Simulation summary

Ge2 Pb1 Si1 [P3m1, #156], uniaxial strain ∥ [0001]: -2.25%, transverse dimensions constant by r2SCAN → theoretical bandgap 0.00 eV
Ba2 O6 Pb1 Zr1 [P4/mmm, #123] by rSCAN → theoretical bandgap 1.58 eV
Ge1 N4 O1 Se1 Si3 [P1, #1], P1 configuration, 54% heteroatomic pairs by PBEsol → theoretical bandgap 3.36 eV
BeZnSTe [Cm], +0.8% biaxial strain in the (001) plane by HSE06@PBE → theoretical bandgap 2.62 eV
Ba1 Fe4 P4 Zr1 [C2/m, #12] by revTPSS → theoretical bandgap 0.00 eV
Eu1 Sr1 [Cmmm, #65] by PBEsol → theoretical bandgap 0.00 eV
Al4 As1 P2 Sb1 [Amm2, #38] by PBEsol → theoretical bandgap 0.42 eV
hafnium disulfide, ultrathin sheet by rev-vdW-DF2 → theoretical bandgap 1.33 eV
Sr2HfZrO6 [P4/mmm] by LAK → theoretical bandgap 4.22 eV
Ba1 Ca2 F6 [P-3m1, #164], ε_biax = +1.6% in the (0001) plane by HSE06@PBE → theoretical bandgap 8.77 eV
Cd5Zn3S8 [Cm] by HSE06@PBE → theoretical bandgap 2.15 eV
Hf5 N8 Si1 [R-3m, #166] by HSE06@PBE → theoretical bandgap 2.18 eV